Calculated properties

| compound | symmetry | theory | remark | polycrystalline shear wave velocity [km s⁻¹] | θ_D^el [K] |
|---|---|---|---|---|---|
| MgNi6AsP3 | Amm2 | MACE-MPA-0 (machine-learned potential) | - | 2.567 | 372.9 |
| Hf4Ta4Mn7Ru | P-43m | SevenNet-l3i5 (machine-learned potential) | - | 1.151 | 157.1 |
| orthorhombic ZrAl4SiO10 | Amm2, orthorhombic | GGA-PBEsol | - | 4.802 | 735.9 |
| monoclinic Mo4CrV4 | C2/m, monoclinic | SevenNet-l3i5 (machine-learned potential) | - | 2.360 | 328.6 |
| monoclinic AlGa3PN2As | Pm, monoclinic | GGA-PBEsol | - | 3.551 | 470.8 |
| Cu4Cd2SnSiS2Se6 | Cm | PET-OMAD-S+D3(BJ) (machine-learned potential) | - | 1.937 | 234.4 |
| orthorhombic Rh5IrV2 | Amm2, orthorhombic | GGA-PBEsol | - | 3.564 | 498.8 |
| monoclinic Ga3PAs2 | Pm, monoclinic | GGA-PBEsol | - | 3.061 | 362.0 |
| orthorhombic AuWTa2 | Ama2, orthorhombic | PET-OMAD-S (machine-learned potential) | - | 1.787 | 234.4 |
| tetragonal Ir4Mn | I4/m, tetragonal | GGA-PBEsol | not the ground state | 3.212 | 444.3 |
| orthorhombic ordered Ta1.5Nb2.5N3 | Amm2, orthorhombic | PET-OMat-S (machine-learned potential) | - | 3.332 | 482.6 |
| orthorhombic HgAg2Pd4 | Immm, orthorhombic | r²SCAN | - | 1.829 | 242.2 |
| Ca3Ag3AsP2 | P-6 | LDA | - | 2.958 | 366.0 |
| ZrNi5Pt3 | Imm2 | SevenNet-0 (machine-learned potential) | - | 2.072 | 291.2 |
| monoclinic RhIrSr2O8 | C2, monoclinic | MACE-MPA-0 (machine-learned potential) | - | 1.929 | 259.3 |
| tetragonal MnSrSi | P4/nmm, tetragonal | GGA-PBEsol | - | 2.450 | 282.8 |
| Ti2V10Cr3Mo | Pmmm | PET-OMat-S (machine-learned potential) | - | 1.593 | 226.9 |
| rhombohedral ZrAg3NaSe3S | R3m, rhombohedral | MACE-MPA-0 (machine-learned potential) | - | 1.463 | 161.6 |
| Ba4AgAuO4F2 | C2/m | SevenNet-0+D3(BJ) (machine-learned potential) | - | 1.237 | 146.4 |
| monoclinic Ga2Rh2RuMn | Cm, monoclinic | SevenNet-l3i5 (machine-learned potential) | - | 2.215 | 310.2 |
| hexagonal Cu3Pd3Cr | P6_3/m, hexagonal | GGA-PBEsol | not the ground state | 2.329 | 330.6 |
| monoclinic Pb6MgS7 | C2/m, monoclinic | GGA-PBEsol | - | 2.058 | 234.3 |
| monoclinic Ga2Si2O7 | C2/m, monoclinic | GGA-PBEsol | - | 3.689 | 566.0 |
| monoclinic Bi3Ca3As2PSe3 | Cm, monoclinic | GGA-PBEsol | - | 2.359 | 263.3 |
| cubic PbMgBa6O2 | Fm-3m, cubic | HSE | - | 1.464 | 151.1 |
| orthorhombic Ni6CoFe | Cmcm, orthorhombic | EAM (force field) | - | 2.931 | 438.7 |
| Sr4Ir2CdIn3 | Cm | MACE-MPA-0 (machine-learned potential) | - | 1.494 | 161.4 |
| monoclinic Bi3In3TeSe5 | Cm, monoclinic | GGA-PBEsol | - | 1.330 | 144.6 |
| tetragonal Ag4Zr4Si5Ge3 | I-42m, tetragonal | PET-OMAD-S (machine-learned potential) | - | 3.103 | 400.1 |
| rhombohedral Cu3SrBa2As3 | R32, rhombohedral | r²SCAN | - | 2.546 | 290.2 |
| orthorhombic ordered Rh7Si0.5Ge0.5 | Fmm2, orthorhombic | MACE-MPA-0 (machine-learned potential) | - | 2.684 | 373.4 |
| trigonal CdZn2Be3Se3Te3 | P31m, trigonal | MACE-MPA-0 (machine-learned potential) | - | 2.371 | 271.9 |